{"compound": "InGaZnO4 with an amorphous structure", "system": "In atom (bonded to 5 O; 3.80 Å from the defect) at interstitial H (charge +1; as a hydroxyl; nearest metals Ga at 2.5 Å, Ga at 2.5 Å, In at 2.8 Å, In at 2.8 Å and Ga at 3.2 Å)", "method": "DFT (r2SCAN)", "remark": "such values missed their lab check, which had only other elements; a learned potential made the glass; includes a lasting rearrangement of the glass; the sign means little, as η is near 1", "quadrupole coupling constant C_Q of ¹¹⁵In [MHz]": -131, "asymmetry η_Q of the quadrupole coupling tensor": 0.91}
{"compound": "reaction Cu(acac)2(g) + 6 Al(CH3)2Cl(g) → CuAl(s) + 2 Al(acac)(CH3)2(g) + 3 Al(CH3)Cl2(g) + 5 CH3(g)", "system": "acac: acetylacetonate", "method": "ωB97M(2) with measured sublimation enthalpies and rev-vdW-DF2's formation energy of the solid", "remark": "the same calculation in ωB97M-V missed its lab check", "ΔH_rxn(298 K) [eV]": 3.69}
{"compound": "initially clean rutile SnO2(110) with 4.7 adsorbed HBr molecules per nm²", "system": "1.29 nm^2 surface supercell", "method": "r2SCAN+rVV10", "remark": "sensitive to the slab's thickness", "N_broken (back bonds, per cell)": 0}
{"compound": "monoclinic zirconia", "space_group": "No. 14", "system": "Zr-site La neighboring Zr-site La, charge -1, spin 1/2, about C1 symmetry, nucleus: O with 2 Zr at 2.09 to 2.15 Å and 2 La at 2.39 to 2.40 Å, 2.52 Å from the atom with the most spin", "method": "hybrid DFT (HSE06)", "remark": "this charge is never the stable one; the sign means little, as η is near 1", "quadrupolar coupling constant χ of oxygen-17 [MHz]": -1.19, "asymmetry of the EFG tensor": 0.97}
{"compound": "amorphous 10:1:1 indium-gallium-zinc oxide", "system": "O atom (neighbours In at 2.05 Å (which has 5 O), In at 2.09 Å (6 O), In at 2.10 Å (4 O); 2.18 Å from the defect) at an O vacancy (charge +2; the missing O was bonded to 4 In; nearest metals In at 2.2 Å, In at 2.4 Å, In at 2.7 Å, In at 2.8 Å and In at 3.5 Å)", "method": "DFT (r2SCAN)", "remark": "not checked against measurements; a learned potential made the glass; without the cell's charged background, about 0.2 eV higher per unit of positive charge; with the core hole its sign may differ", "initial-state O 1s binding energy relative to the average for oxygen in the defect-free film [eV]": 0.13, "O 1s BE shift (initial state only, same atom, defective minus pristine) [eV]": 0.59}
{"compound": "wurtzite GaN", "space_group": "P63mc", "system": "Au on Ga's site, charge +1, spin 3/2, about C3v symmetry, nucleus: Ga with 4 N at 1.94 to 1.95 Å, 5.52 Å from the atom with the most spin, mean of 3 alike", "method": "PBEsol on HSE06 geometries", "⁶⁹Ga quadrupole coupling constant [MHz]": 1.81, "∫(ρ↑ − ρ↓) dV over the atom's Voronoi cell [electrons]": -0.001}
{"compound": "gas-phase formation of Ta(CH3)4I and Al(CH3)2I from Ta(CH3)3I2 and Al(CH3)3 via ligand exchange", "method": "ωB97M-V//ωB97X-D3(BJ)", "remark": "not checked against measurements", "ΔH of reaction at 298 K [kJ mol⁻¹]": 2.2, "Gibbs free energy of reaction at 100 °C and 1 bar [kJ mol⁻¹]": -6.7, "Gibbs free energy of reaction at 200 °C and 1 bar [kJ mol⁻¹]": -9.6, "Gibbs free energy of reaction at 300 °C and 1 bar [kJ mol⁻¹]": -12.6, "Gibbs free energy of reaction at 400 °C and 1 bar [kJ mol⁻¹]": -15.7}
{"compound": "gas-phase protolysis Nb(N(CH3)2)5 + HI → Nb(N(CH3)2)4I + HN(CH3)2", "method": "collision theory for hard spheres 5 Å across", "remark": "not checked against measurements; no saddle was found, and the real rate may be far lower", "log10 k_∞ at 100 °C (upper limit, k_∞ in cm³ molecule⁻¹ s⁻¹)": -9.6, "log10 k_∞ at 200 °C (upper limit, k_∞ in cm³ molecule⁻¹ s⁻¹)": -9.6, "log10 k_∞ at 300 °C (upper limit, k_∞ in cm³ molecule⁻¹ s⁻¹)": -9.5, "log10 k_∞ at 400 °C (upper limit, k_∞ in cm³ molecule⁻¹ s⁻¹)": -9.5}
{"compound": "B1 magnesium oxide", "system": "Mg-site Pb, net magnetization 0 μB (q = +2), 1 μB (q = +1)", "method": "hybrid DFT (HSE06)", "remark": "such energies were too low in their lab check", "vertical emission energy for radiative capture of an electron by the defect in charge state +2 [eV]": 2.09, "Franck-Condon photoionization energy for electron release from charge +1 [eV]": 4.99, "vertical emission energy for radiative capture of a hole by the defect in charge state +1 [eV]": 1.55, "E_opt (vertical), hole photoionization to the valence band from charge +2 [eV]": 4.45}
{"compound": "bare Mo(110)", "system": "C atom (in CH3Si; bonded to 3 H and Si) of reacted SiMeCl3 (split into CH3Si (on Mo) and 3 × Cl (on Mo)), coverage 0.89 per nm²", "method": "RPBE ΔSCF on r2SCAN+rVV10 geometries", "remark": "not checked against measurements; other products may be lower", "core-level C 1s binding-energy shift (relative to C bonded to 3 H and Si in gaseous SiMeCl3, after adding the adsorbate-free surface's work function) [eV]": -2.28}
{"compound": "cubic gallium arsenide", "system": "vacant As site neighboring Ga-site Sn, charge +1, spin 1/2, about Cs symmetry, nucleus: As with 4 Ga at 2.44 to 2.48 Å, 2.48 Å from the atom with the most spin, mean of 2 alike", "method": "hybrid DFT (HSE06)", "remark": "this charge is never the stable one; the isotropic part lacks core polarization; in a test radical the isotropic part was over 25% off the all-electron value", "⁷⁵As isotropic hyperfine coupling constant a_iso [MHz]": 119, "b(⁷⁵As) (anisotropic hf term, A∥ = a + 2b) [MHz]": 17.0}
{"compound": "one Cu atom filling a single Ti vacancy 5.1 Å beneath the Si/Ti-terminated (0001) facet of Ti5Si3", "method": "rev-vdW-DF2", "remark": "this method missed its lab check on pure metals", "E_f(Cu_Ti) with respect to solid Cu and Ti [eV]": 1.89}